Simulation summary

Task: estimate the r2SCAN result for the (111) surface of Ca2Pt2Ge (space group C2/c).
Answer: γ_surf 1.03 J m⁻²

Q: What does r2SCAN give for the (0001) surface of 2H-NbS2 (space group P63/mmc)?
A: The γ_surf is 0.05 J m⁻².

Task: estimate the r2SCAN+U+rVV10 result for the (11-1) surface of Hf2WO6 (space group C2/m).
Answer: γ_surf 1.38 J m⁻²

Q: What does r2SCAN give for a (010)-oriented surface of Ta3ZrC4 (space group No. 65)?
A: The γ_surf is 1.69 J m⁻².

Q: What does r2SCAN give for the (-121) surface of Pd4Cu5Si (space group P-1)?
A: The γ_surf is 1.59 J m⁻².

Q: What does r2SCAN give for a (015)-oriented surface of W3Ti (space group No. 71)?
A: The γ_surf is 3.43 J m⁻².

Q: What does r2SCAN give for a (201)-oriented surface of SnPdS (space group No. 198)?
A: The γ_surf is 0.93 J m⁻².

Q: What does r2SCAN give for a (001)-oriented surface of Zn3Dy5 (space group No. 140)?
A: The γ_surf is 1.19 J m⁻².

Task: estimate the r2SCAN result for a (110)-oriented surface of kravtsovite (Ag2PdS).
Answer: γ_surf 0.59 J m⁻²

Q: What does r2SCAN give for a (101)-oriented surface of orthorhombic bismuth manganite?
A: The γ_surf is 0.71 J m⁻².

Q: What does PBEsol give for a (132)-oriented surface of NiMg5Nd (space group No. 63) (no spin)?
A: The γ_surf is 0.96 J m⁻².

Task: estimate the r2SCAN result for a (111)-oriented surface of scandium monoxide (space group No. 225).
Answer: γ_surf 1.14 J m⁻²